Computed values

With r2SCAN, we obtain for Ta₅NiGaP (Fmmm) (spin polarization neglected) a formation enthalpy of -0.47 eV/atom.
With r2SCAN+rVV10, we obtain for Rb₂CuMnCl₆ (I4/mmm) a formation enthalpy of -1.73 eV/atom.
With r2SCAN+rVV10, we obtain for RbMoRe₂As₃ (P2₁/m) a formation enthalpy of -0.29 eV/atom.
Calculations on Y₆CoTe₂ (P6̄2m) with PBE yield a formation enthalpy of -0.68 eV/atom.
Calculations on KNaHf₂O₅ (Cmcm) with r2SCANh yield a formation enthalpy of -3.14 eV/atom.
Calculations on AlCr3O6 (R3) with PBE yield a formation enthalpy of -2.20 eV/atom.
Calculations on ceria (CeO2) (Fm-3m) with r2SCAN yield a formation enthalpy of -3.72 eV/atom. As measured, it has a formation enthalpy of -1088.7 kJ/mol (cerianite, 298.15 K).
With PBE, we obtain for WOs₃ (P6₃/mmc) a formation enthalpy of -0.06 eV/atom.